First-principles data

When GaAl₄N₂P₃ [R3m] (-0.8% equibiaxial strain in (101̄0)) is calculated with PBEsol, the cell volume per atom is 16 A^3/atom.
We ran PBEsol on NaAg₂AlF₆ [Fm3̄m] (at p = 3 GPa) and found that its harmonic mean of the directional hole effective masses is 3.201 m0.
We ran rev-vdW-DF2 on Sr₂BiI [R3̄m] and found that its cell volume per atom is 41 A^3/atom.
We ran MACE-MPA-0 (machine-learned potential) on Co5Ni2Si2Ge2 [P3m1] (+2% uniaxial strain along [11-20]) and found that its E_strain is 2.455 meV atom⁻¹ and its axial stress under uniaxial loading (tensile positive) is 3.391 GPa.
When Mg₆BiSbN [F4̄3m] is calculated with HSE06, the D(E) averaged from about 0.2 eV below to about 0.2 eV above EF is 0.364 states/eV per atom.
When orthorhombic GeS [Pnma] is calculated with rev-vdW-DF2, the electron effective mass is 0.26 m0.
When C₈H₂₆Al₂N₄ [P1̄] (at p = 1.5 GPa) is calculated with vdW-DF, the electron effective mass is 1.13 m0.
We ran HSE12+SOC on NbCu₃Al₂ [P6₃/mmc] and found that its calculated bandgap is 0.0 eV.
We ran MACE-MPA-0 (machine-learned potential) on LaAuPb [P6₃mc] and found that its cell volume per atom is 28 A^3/atom.
When YFeB [P4/nmm] is calculated with PBEsol, the heat of formation is -0.4 eV/atom.
When VSn₂Pt₂S₁₀ [P3̄m1] (fixed VSn₂Pt₂Se₁₀ cell) is calculated with TASK, the D(E) averaged from about 0.4 eV below to about 0.4 eV above EF is 0.223 states/eV per atom, the spin polarization near EF is 78.05 % and the max. atomic spin moment ms is 1.920 Bohr magnetons.
When BaPbAs [P2₁/m] is calculated with LDA (remark: doubtful: it includes the strain energy of another functional's geometry), the heat of formation is -0.6 eV/atom.